Task: estimate the LAK + Landauer transport result for the hcp Ru (10-12)[1-210] symmetrical tilt grain boundary containing S (substituting for Ru, 2.92 solute atoms per nm²) (remark: the same calculation in r2SCAN missed its lab check on pure metals' clean boundaries; may not be converged).
Answer: impurity-induced excess boundary resistance (resistance × area) 0.078 fΩ m², AR 0.629 fΩ m², R̄ 52.3 % and area-normalized Landauer conductance 0.8324 ×10¹⁵ S/m²

Task: estimate the a collision-limit estimate on ωB97M(2)//PBE0-D3(BJ) result for the gas-phase reaction ScCp2(OH) → ScCp2 + OH (remark: not checked against measurements).
Answer: upper bound on log10(k∞/s⁻¹) at 200 °C -36.9, upper bound on log10(k∞/s⁻¹) at 300 °C -27.4 and upper bound on log10(k∞/s⁻¹) at 400 °C -20.8

Q: What does r2SCAN+rVV10 with HSE06 band edges give for a W-for-B substitution (W<sub>B</sub>) in hexagonal BN (remark: a charge may not be stable)?
A: The q<sub>min</sub> (lowest stable charge state) is -2 e.

Task: estimate the BEEF-vdW on rescaled rev-vdW-DF2 geometries result for a layer of atomic O on the Al/Co-terminated CoAl(110) surface (10.3 O atoms/nm²) (remark: the same calculation in rev-vdW-DF2 missed its lab check on pure metals; magnetic, but relaxed without spin).
Answer: mean adsorption energy per O atom (O taken from gaseous H2O minus H2, negative if exothermic) -0.85 eV

Task: estimate the PBEsol on HSE06 geometries result for a Cu-for-Si substitution (Cu<sub>Si</sub>) in α-quartz SiO<sub>2</sub> (charge +1, spin 2, about C2 symmetry, nucleus: Si with 4 O at 1.60 to 1.65 Å, 3.08 Å from the atom with the most spin, mean of 2 alike) (remark: a lower, rearranged state exists).
Answer: site spin magnetisation (Voronoi-cell integration) 0.005 electrons

Task: estimate the r2SCAN on r2SCAN+rVV10 geometries result for the reaction Si-N + H2O → Si-OH + H-N of one molecule with one Si-N bond in hydrogenated amorphous silicon carbon nitride (SiCN:H) with 21 at.% H (model composition Si<sub>46</sub>N<sub>32</sub>C<sub>26</sub>H<sub>28</sub>) (at one 1.81 Å bond picked as typical, with the attacked Si bonded to 3 N and 1 C, and the leaving N to 3 Si at angles of 113° and 121° to the bond) (remark: the same calculation in r2SCAN+rVV10 missed its lab check on reaction energies; the glass is a bond-switching model; other bonds change too; this glass's gap and easiest reactions may be those of defects).
Answer: E(product) − E(empty glass) − E(free molecule) 1.20 eV

Task: estimate the r2SCAN on r2SCAN+rVV10 geometries result for the reaction Si-N + NH3 → Si-NH2 + H-N of one molecule with one Si-N bond in amorphous silicon nitride with 20 at.% incorporated H (SiN:H, simulated as Si<sub>44</sub>N<sub>62</sub>H<sub>26</sub>) (at one 1.79 Å bond picked for a low transition state and for a low product, with the attacked Si bonded to 1 H and 3 N, and the leaving N to 1 H and 2 Si at angles of 109° and 136° to the bond) (remark: the same calculation in r2SCAN+rVV10 missed its lab check on reaction energies; the glass is a bond-switching model; includes a lasting rearrangement of the glass).
Answer: E(product) − E(empty glass) − E(free molecule) -0.78 eV

Task: estimate the r2SCAN ΔSCF on r2SCAN+rVV10 geometries result for a surface Hf atom (bonded to 4 O and 2 F, and to Cl of the adsorbate; 1.0 Å below the adsorbate-free surface's top heavy atom) beside intact adsorbed MoO2Cl2 on F-terminated monoclinic HfO<sub>2</sub>(001) (7.6 bridging F/nm²) (coverage 0.95 per nm²) (remark: its lab check passed, but had no case like this; one of several forms of this termination; the surface is metastable, as it has a lower form; partly dissociated, with a bond stretched by over 18%; its calibration, in a metal, may not carry over; less sure for a transition metal in a compound).
Answer: Hf 4f7/2 BE (vs. E<sub>vac</sub> of the adsorbate-free surface, one-point calibration to experiment) 23.17 eV

Task: estimate the rev-vdW-DF2 result for MoCl on Si-terminated tetragonal MoSi<sub>2</sub>(112).
Answer: smallest bond length between Mo of the adsorbate and Si of the surface 2.49 Å, d<sub>min</sub>(Mo_ads-Mo_surf) 3.23 Å and Mo–Cl bond distance in the adsorbate 2.28 Å

Q: What does r2SCAN+rVV10 give for the reaction O-H* + MoO2Cl2 → O-MoO2Cl* + HCl (first ligand exchange) on hydroxylated TiO<sub>2</sub> (anatase) (001), 4.7 terminal OH/nm^2 (1.28 nm² cell)?
A: The d(H–Cl) at the TS (bond formed) is 2.05 Å, the d(Mo–O) at the TS (bond formed) is 2.03 Å, the TS bond length of the O–H bond that is cleaved is 1.00 Å, the TS bond length of the Mo–Cl bond that is cleaved is 2.55 Å and the lower bound on the TS imaginary frequency is 40 1/cm.

Q: What does B3LYP-D4/C-PCM with no outer waters give for aqueous [SnCl(H2O)3]⁺ (seesaw, singlet)?
A: The Sn–Cl bond length is 2.499 Å, the shortest tin–water bond length is 2.349 Å and the longest Sn–O(aqua) distance is 2.497 Å.

Task: estimate the r2SCAN with semicore states result for an O atom (bonded to 2 In and 1 Zn at 1.87 to 2.08 Å) in amorphous InGaZnO4 of low density (5.53 g/cm³) (defect-free, quenched sample 6) (remark: such values missed their lab check; a learned potential made the glass).
Answer: ¹⁷O quadrupole coupling C_Q (eQV_zz/h) 4.55 MHz